Computed values

| compound | symmetry | method | result |
|---|---|---|---|
| SrPdCuSb2 | P4/nmm | r2SCAN | mean Bader charge on strontium atoms 1.43 e; mean Bader charge on palladium atoms -0.58 e; mean Bader charge on copper atoms -0.20 e; mean Bader charge on antimony atoms -0.32 e |
| Ca2TaWN5 | Cmc21 | r2SCAN shifted to the HSE06 gap | calculated onset energy in excess of the band gap E_g 0.14 eV; threshold energy for direct absorption of 10 per micrometer 2.95 eV; direct contribution to the absorption coefficient at 589 nm 0.00 per μm; ideal solar cell efficiency for a 0.5 μm thick absorber with direct absorption only 7.6 % |
| tetragonal Pd2EuSb2 | P4/nmm, no. 129 | r2SCAN | calculated density 8.81 g/cc |
| tetragonal AlCo2Ta2Sb | I-42d, no. 122 | r2SCAN | E above hull 51 meV per atom; cohesive energy (E_coh) 5.60 eV atom⁻¹; calculated density 10.61 g/cc; energy of formation including the spin-orbit interaction -0.346 eV atom⁻¹ |
| orthorhombic BiAg5Sc6 | Immm, no. 71 | r2SCAN | mean Bader charge on scandium atoms 1.51 e; mean Bader charge on silver atoms -1.52 e; mean Bader charge on bismuth atoms -1.51 e |
| orthorhombic NpNaK2O5 | Immm, no. 71 | r2SCAN | K 3p electron count per atom (filled states) 6.0; occupied K 3p band center relative to the valence band maximum -12.36 eV; Np 6d electron count per atom (filled states) 1.8; occupied Np 6d band center relative to the valence band maximum -3.40 eV; Np 5f electron count per atom (filled states) 3.5; occupied Np 5f band center relative to the valence band maximum -2.12 eV |
| monoclinic Pd2CdNa2O6 | C2/m, no. 12 | r2SCAN | nearest-neighbour Pd–O distance 2.02 Å; nearest-neighbour Cd–O distance 2.22 Å; nearest-neighbour Na–O distance 2.33 Å |
| hexagonal NbInTe2 | P-6m2, no. 187 | r2SCAN+rVV10 | resistivity–mean free path product along the worst axis 37.1 ×10⁻¹⁶ Ω m² |
| orthorhombic N2H6AsF5 | Ama2, no. 40 | r2SCAN+rVV10 | nearest-neighbour N–H distance 1.05 Å; nearest-neighbour H–F distance 1.54 Å; nearest-neighbour As–F distance 1.75 Å |
| tetragonal KSi | I41/acd, no. 142 | r2SCAN | m_h* (ab plane) 1.3 mₑ; hole effective mass along the c axis 1.5 mₑ |
| orthorhombic Sn3Ba2Sb6 | Pnma, no. 62 | r2SCAN+rVV10 | elastic tensor component C44 29.1 GPa; elastic tensor component C55 17.0 GPa; elastic tensor component C66 24.6 GPa |
| monoclinic Zr2Tl5F13 | C2/m, no. 12 | r2SCAN | Tl 6s electron count per atom (filled states) 1.9; occupied Tl 6s band center relative to the valence band maximum -1.70 eV; Tl 6p electron count per atom (filled states) 0.4; occupied Tl 6p band center relative to the valence band maximum -2.99 eV; Zr 4d electron count per atom (filled states) 1.5; occupied Zr 4d band center relative to the valence band maximum -3.88 eV |